At the HSE06 level, triclinic LuNaP2S6 in P-1 shows a calculated band gap Eg of 3.56 eV.